With RPBE//rev-vdW-DF2, we obtain for splitting of chemisorbed CNH₂ into adsorbed CNH and a hydrogen adatom on Si-terminated NiSi₂(111) (remark: not checked against measurements) an energy change of the surface reaction, each species adsorbed on its own of -0.03 eV. Calculations on the etch step *OH + *OH → *O + H2O(g) (H2O forming from OH and a neighbouring OH; once the site has reacted with 2 HF) on clean tetragonal SrTiO₃(001) with TiO₂ as the outermost layer (1.21 nm² supercell) with HSE06-D3(BJ)//r2SCAN+rVV10 (remark: not checked against measurements; the initial surface may have a lower form) yield an E_rxn to the isolated products of 1.38 eV and a ΔE_rxn (to adsorbed products) of 0.82 eV.